Computed values

Formula  Space group  Case  Theory  Remark  Result
Y3FeAl5  P-62m  -  PBEsol  not the ground state  electronic density of states near the Fermi level (within about 0.2 eV) 0.827 states/eV per atom; spin polarization P close to the Fermi level -50.28 %; maximum site-projected spin moment 1.251 μB; uniaxial magnetocrystalline anisotropy constant Ku (positive for easy axis) 0.299 MJ/m³; atomic orbital magnetic moment (most magnetic element) 0.131 μB; G_VRH 56.63 GPa
Ti3Cu2Al  No. 123  -  r2SCAN  -  electronic density of states near the Fermi level (within about 0.2 eV) 0.991 states/eV per atom
Ta2V3W  No. 166  ε_biax = +2% in the (11-20) plane  r2SCAN+D3(BJ)-ATM  doubtful: the average over energy may be far from the value at the Fermi level itself, and can even change the other way  electronic density of states near the Fermi level (within about 0.2 eV) 0.481 states/eV per atom
Ti3MoCo2Si3  No. 38  ε_biax = -2% in the (001) plane  r2SCAN  -  electronic density of states near the Fermi level (within about 0.2 eV) 0.515 states/eV per atom; E(ε) − E(0) 12.51 meV/atom; average in-plane stress (tensile positive) -7.702 GPa
TaHf2P3  No. 71  at 3 GPa  PBEsol+SOC  -  electronic density of states near the Fermi level (within about 0.2 eV) 0.508 states/eV per atom
SrNiPdSi  No. 187  -  LAK  -  electronic density of states near the Fermi level (within about 0.2 eV) 0.525 states/eV per atom
Ti2TaIr  No. 123  -  SCAN  -  electronic density of states near the Fermi level (within about 0.2 eV) 0.886 states/eV per atom; mean Fermi velocity ⟨vF⟩ 3.601 10⁵ m/s
Ag5Li3  No. 123  ε_biax = +0.5% in the (110) plane  HSE06  -  electronic density of states near the Fermi level (within about 0.2 eV) 0.282 states/eV per atom
Mn2IrIn  F-43m  on the lattice of Mn2CoIn  MS-PBEl  -  electronic density of states near the Fermi level (within about 0.2 eV) 0.562 states/eV per atom; mean Fermi velocity ⟨vF⟩ 4.328 10⁵ m/s; spin polarization P close to the Fermi level -11.00 %; maximum site-projected spin moment 3.544 μB
Nb3Co3Ge2Si  No. 189  at the lattice parameters of Nb3Ru3Ge2Si  mBEEF  -  electronic density of states near the Fermi level (within about 0.2 eV) 0.723 states/eV per atom; spin polarization P close to the Fermi level 9.51 %; maximum site-projected spin moment 1.503 μB
Hf3RhNi2Al3  P-62m  -  rev-vdW-DF2  -  electronic density of states near the Fermi level (within about 0.2 eV) 0.570 states/eV per atom
LaMnTiSi2  No. 119  -  r2SCAN  doubtful  electronic density of states near the Fermi level (within about 0.2 eV) 0.676 states/eV per atom; spin polarization P close to the Fermi level -41.03 %; G_VRH 59.16 GPa; Young's modulus (Voigt–Reuss–Hill average) 146.1 GPa; single-crystal elastic constant C11 150.6 GPa; single-crystal elastic constant C12 62.23 GPa